DFT results

* K2BaAg2(CN)4 (space group I-4m2): r2SCAN meta-GGA density 2.98 g/cm³, energy above competing phases 520 meV/atom, cohesive energy 4.54 eV/atom
* Pa3RhPt2P3 (space group P-6m2): r2SCAN meta-GGA volume 18.7 Å³/atom
* CsRb2Bi (space group Fm-3m): r2SCAN+rVV10 energy of formation -0.52 eV/atom
* Mg2ScNbO6 (space group R3): r2SCANh volume 10.9 Å³/atom
* Rb5K5Cd3O8 (space group Cm): r2SCAN meta-GGA strongest infrared line 172 cm⁻¹, strength of the strongest infrared line 902 km/mol per formula unit, strength per volume of all the infrared lines 17.67 km/mol per Å³, share of the strongest infrared line in the strength of all 12 %, highest vibration at Γ, without the longitudinal shift 464 cm⁻¹
* Hf2NiPt (space group Pmn21): r2SCAN meta-GGA net moment 0.00 μB/atom
* Ru2TiSb (space group I4/mmm): r2SCAN+rVV10 (remark: the magnetic order is undecided) largest atomic moment 0.47 μB, magnetisation 0.19 T, size of the spin polarisation at Fermi level 88 %, lead of parallel spins over the best other order 2 meV per magnetic atom
* Li2MgSnSe4 (space group I-4): HSEsol net moment 0.00 μB/atom
* LiCoNiSi (space group F-43m): r2SCAN meta-GGA shear modulus 106 GPa, Young's modulus 259 GPa
* Ba3La2Fe3O12 (space group P1): r2SCAN+U net moment 0.60 μB/atom
* MgMoO3(SeO3) (space group R-3): r2SCAN+U net moment 0.00 μB/atom
* Cu2Mn3O8 (space group C2/m), double counting: following, kelvin: 600: PBEsol+DMFT at 600 K, paramagnetic paramagnet's gap by DMFT 1.9 eV, paramagnet's largest lasting local moment along one axis by DMFT 2.9 μB, largest instantaneous local moment along one axis by DMFT 3.13 μB
* KSi2O4Cl (space group R-3m): r2SCAN+rVV10 net moment 0.00 μB/atom
* Pb3Zr2S3 (space group P-6m2), no spin: r2SCAN meta-GGA bulk modulus 62 GPa
* TmCuSn (space group F-43m): DFT (PBE) (remark: 4f moments left out) net moment 0.00 μB/atom
* Re2AsO6 (space group C2/c): r2SCAN meta-GGA energy of formation -1.53 eV/atom